According to WC, L12 Cu3Pd (Pm-3m, cubic) (+2% biaxial strain parallel to (111)) has a DOS near EF (about ±0.2 eV) of 0.362 states/eV per atom, a Fermi velocity averaged over the Fermi surface of 6.550 10⁵ m/s, a strain energy per atom of 7.272 meV/atom and a ⟨σ∥⟩ (tension positive) of 5.303 GPa.
At the GGA-PBEsol level, Ni3PdPt2Fe2 (Pmm2, orthorhombic) (-4.5% [001] uniaxial strain) shows a maximum first-shell bond length around nickel of 2.643 Å and a mean lateral strain ε_lat of 1.821 %.
At the GGA-PBE level, Al6Cu4CoIr (P2/m, monoclinic) (under 12 GPa pressure) shows a DOS near EF (about ±0.4 eV) of 0.330 states/eV per atom.
According to GGA-PBE, Hf2ZrTiO8 (Cmm2) (-2% uniaxial strain along [100]) has a maximum first-shell bond length around hafnium of 2.118 Å and a mean lateral strain ε_lat of 0.324 %.
At the rVV10 level, ReSSe (R3m, rhombohedral) shows an elastic stiffness c13 of 34.66 GPa, an elastic stiffness c33 of 56.18 GPa, an elastic stiffness c44 of 7.75 GPa and a Poisson's ratio (Voigt–Reuss–Hill average) of 0.327.
At the GGA-PBEsol level, AlAg2Pt2As (P4mm, tetragonal) (-0.5% biaxial strain parallel to (100)) shows an atomic volume of 17 Å³ per atom.
At the optB88-vdW level, BiSnLi (F-43m, cubic) shows a lowest optical phonon frequency at Γ (imaginary shown as negative) of 95.08 cm^-1.
According to WC, KHgSb (P63mc) has an enthalpy of formation of -0.3 eV atom⁻¹.
At the GGA-PBE level, GaScCu2O4 (P-3m1, trigonal) shows a lowest optical phonon frequency at Γ (imaginary shown as negative) of 51.74 cm^-1 and an ε∞ (isotropic average) of 5.904.
At the MACE-MPA-0 (machine-learned potential) level, a sheet of MoS2 (+1.2% biaxial strain in its plane) shows a strain energy per atom of 5.091 meV/atom and an average in-plane stress σ2D (+ tensile, − compressive) of 2.208 N/m.
At the r²SCAN level, TaW5N6 (Pm) shows a shortest center-to-vertex distance in the W coordination polyhedron of 2.160 Å and a maximum first-shell bond length around tungsten of 2.235 Å.
According to rSCAN, WS2 (tungsten(IV) sulfide) (P6_3/mmc, hexagonal) has a calculated bandgap of 1.0 eV. In experiments on it, the band gap is 1.4 eV (2H, bulk, indirect).
According to MACE-MPA-0 (machine-learned potential), Y4BiAsO4 (C2/m) (-4.5% uniaxial strain along [010]) has an atomic volume of 19 Å³ per atom.
At the GGA-PBEsol level, PdSeO4 (palladium(II) selenate) (C2/c, monoclinic) shows an atomic volume of 16 Å³ per atom.
At the GFN1-xTB (tight binding) level, GaB7N4As4 (Pmm2, orthorhombic) shows an atomic volume of 13 Å³ per atom.
According to r²SCAN, AlInNSb (R3m, rhombohedral) has an atomic volume of 22 Å³ per atom.